Computed values

Formula; System; Method; Remark; Result
InCl3 adsorbed on the amorphous HfO2 surface carrying 6.7 OH per square nanometre; adsorbed without dissociation, 0.84/nm²; HSE06-D3//r2SCAN+rVV10; "not checked against measurements; one small patch, and a learned potential made the glass; counts from the monomer, though the vapour can be largely dimers"; adsorption energy (negative if bound) -2.48 eV
Si3H8 adsorbed on Si-terminated NiSi2(111); -; optB88-vdW//rev-vdW-DF2; the same calculation in rev-vdW-DF2 missed its lab check; "adsorption energy E_ads (negative = bound) -0.64 eV; reaction energy of formation from gaseous SiH4 and gaseous H2 -0.44 eV"
atomic N adsorbate on a bare monoclinic ZrO2(-111) slab; θ = 0.75 nm⁻²; RPBE-D3//r2SCAN+rVV10; "not checked against measurements; a bond of the surface opens"; "adsorption energy (negative if bound) -2.25 eV; adsorption energy using one-half the total energy of free N2 as the zero 2.80 eV"
Ni(iPr-amd)2 adsorbed on Al/Ni-terminated NiAl(110) precovered with 7.3 CH3 per nm²; 1.64 nm² cell, iPr-amd: N,N'-diisopropylacetamidinate; r2SCAN+rVV10//rev-vdW-DF2; the same calculation in rev-vdW-DF2 missed its lab check on clean surfaces; adsorption energy E_ads (negative = bound) -1.23 eV
SiH2(NHtBu)2 adsorbed on bare W(110); adsorbed without dissociation, 0.67/nm²; rev-vdW-DF2; the same calculation in r2SCAN+rVV10 missed its lab check; adsorption energy (negative if bound) -3.56 eV
acetone adsorbed on Si(100)-(2×1), with one OH and one H on each dimer, and every OH on the same side of the row; adsorbed without dissociation, 0.85/nm²; ωB97M-V//r2SCAN+rVV10; "not checked against measurements; at best metastable, as a reacted form is lower in r2SCAN+rVV10"; adsorption energy (negative if bound) -0.68 eV
CH3NH2 adsorbed on the Mo/N-terminated (001) surface of β-Mo2N; -; rev-vdW-DF2; this method missed its lab check; "adsorption energy E_ads (negative = bound) -1.48 eV; formation energy referenced to gas-phase CH4, NH3 and H2 -0.44 eV"
H2O(ads) on TiN(111) with oxygen termination (1 ML, next nitrogen sites) and an H:O ratio of 1:3 in the terminating layer, H being bound to O; adsorbed without dissociation, 1.08/nm²; vdW-DF2; "not checked against measurements; an idealized termination"; adsorption energy (negative if bound) -0.52 eV
AlEt3 adsorbed on amorphous Si3N4 with 4.3 NH2 and 4.3 NH per nm²; adsorbed without dissociation, 0.86/nm²; RPBE-D3//r2SCAN+rVV10; "not checked against measurements; one small patch, and a learned potential made the glass; counts from the monomer, though the vapour can be largely dimers; the surface is metastable, as it has a lower form"; adsorption energy (negative if bound) -1.66 eV
PH3 on the (111) surface of iridium; -; rev-vdW-DF2; "this method missed its lab check; some starts fell apart, so it may be short-lived"; adsorption energy E_ads (negative = bound) -1.91 eV
PH3 adsorbed on Si0.5Ge0.5(100) with OH on the Si and H on the Ge of each dimer, on alternate sides of the row; adsorbed without dissociation, 0.82/nm²; rev-vdW-DF2//r2SCAN+rVV10; "not checked against measurements; one random arrangement of the alloy"; adsorption energy (negative if bound) -0.32 eV
SiMe3Cl adsorbed on 4H-SiC(0001), with one OH on each top Si atom; coverage 1.02 per nm², intact; rev-vdW-DF2//r2SCAN+rVV10; "not checked against measurements; an idealized termination"; adsorption energy (negative if bound) -0.35 eV
H2S adsorbed on Ge(100)-(2×1), with one Cl on each dimer atom; coverage 0.78 per nm², intact; RPA@PBEsol//r2SCAN+rVV10; not checked against measurements; adsorption energy (negative if bound) -0.12 eV
F2 adsorbed on α-cristobalite SiO2(101) with 4.9 single silanols per nm²; coverage 0.61 per nm², intact; RPBE-D3//r2SCAN+rVV10; "the same calculation in r2SCAN+rVV10 missed its lab check; at best metastable, as a reacted form is lower in r2SCAN+rVV10"; adsorption energy (negative if bound) -0.09 eV
Br2 on Ru(0001)-(1×1)-H with H in fcc hollow sites; adsorbed without dissociation, 0.99/nm²; rev-vdW-DF2; "not checked against measurements; at best metastable, as a reacted form is lower in r2SCAN+rVV10"; adsorption energy (negative if bound) -0.40 eV
C2H4 on clean anatase TiO2(101); adsorbed without dissociation, 0.86/nm²; HSE06-D3//r2SCAN+rVV10; -; adsorption energy (negative if bound) -0.63 eV
MoF6 adsorbed on hydroxylated hexagonal La2O3(0001) with 10.0 OH per nm²; adsorbed without dissociation, 0.83/nm²; HSE06-D3//r2SCAN+rVV10; "not checked against measurements; one of several forms of this termination; the surface is metastable, as it has a lower form; a bond of the surface opens"; adsorption energy (negative if bound) -3.62 eV
PhEt adsorbed on Mo(321); PhEt: ethylbenzene; RPBE//rev-vdW-DF2; the same calculation in rev-vdW-DF2 missed its lab check; "adsorption energy E_ads (negative = bound) -0.84 eV; reaction energy of formation from gaseous CH4 and gaseous H2 7.65 eV"
atomic N adsorbed on GaN(0001), with NH2 on three in four of the top Ga atoms and NH3 on the rest; θ = 0.95 nm⁻²; ωB97M-V//r2SCAN+rVV10; "not checked against measurements; the slab has an unscreened polarization field; at best metastable, as a reacted form is lower in r2SCAN+rVV10"; "adsorption energy (negative if bound) -0.08 eV; adsorption energy using one-half the total energy of free N2 as the zero 4.93 eV"
CO2 adsorbed on Rh(111); -; RPBE//rev-vdW-DF2; the same calculation in rev-vdW-DF2 missed its lab check; "adsorption energy E_ads (negative = bound) 0.11 eV; formation energy referenced to gas-phase H2O, CH4 and H2 2.12 eV"
HCOOH precursor or reactant on an unpassivated β-Ga2O3(010) surface; adsorbed without dissociation, 0.73/nm²; HSE06-D3//r2SCAN+rVV10; "the surface is metastable, as it has a lower form; at best metastable, as a reacted form is lower in r2SCAN+rVV10; a bond of the surface opens"; adsorption energy (negative if bound) -2.19 eV
SO2Cl2 bound to hydroxylated α-Al2O3(0001), areal density of bridging OH 15.3/nm²; adsorbed without dissociation, 0.73/nm²; RPBE-D3//r2SCAN+rVV10; not checked against measurements; adsorption energy (negative if bound) -0.50 eV
Mo(PF3)6 adsorbed on the Si-terminated (112) surface of tetragonal MoSi2 precovered with Si at 15.7 nm⁻²; slab cell with a surface area of 1.65 nm²; rev-vdW-DF2; "this method missed its lab check on clean surfaces; the surface itself rearranges; the layer rearranges into a lower form than its reference; the search may have missed a lower arrangement of the layer; the layer is metastable"; "adsorption energy E_ads (negative = bound) -1.02 eV; shift in adsorption energy vs. the clean surface (positive if weaker) -0.51 eV"
CO2 adsorbed on AlN(0001), with NH2 on three in four of the top Al atoms and NH3 on the rest; coverage 1.00 per nm², intact; rev-vdW-DF2//r2SCAN+rVV10; "not checked against measurements; the slab has an unscreened polarization field; at best metastable, as a reacted form is lower in r2SCAN+rVV10"; adsorption energy (negative if bound) -0.19 eV